(0001) trigonal SrCd₂As₂ surface in No. 164, 22.0 Å film
functional: revTPSS
remark: doubtful: it includes the strain energy of another functional's geometry
surface energy: 0.5 J/m²